Computed values

Within r2SCAN+rVV10, LaAcO3 (#156) is found to have a G of 42 GPa and a Young modulus of 112 GPa.

The (130) surface of Al2TeO6 (Pbcn) was studied in r²SCAN, where its E_surf equals 1.75 J m-2.

CaLaAlSi (#38) was studied in PBEsol, where its mass per unit volume equals 3.76 g/cm³, its energy above the convex hull of competing phases equals 60 meV atom⁻¹ and its DOS at E_F equals 0.53 per eV per atom.

The (0001) surface of TiNbIrPtB5 (#164) was studied in r²SCAN, where its work function equals 5.22 eV.

Within r2SCAN+rVV10, the (001) surface of Si2Te2SeS (#5) is found to have an ionisation energy of 5.18 eV.

Within r²SCAN, the (103) surface of Ac3GeSe2 (#71) is found to have a work function of 2.47 eV.

CsCdInS3 (#15) was studied in r2SCAN+rVV10, where its bulk modulus B_0 equals 33 GPa.

CsHf2N3 (P-3m1) was studied in r²SCAN, where its atomic volume equals 15.3 Å^3/atom.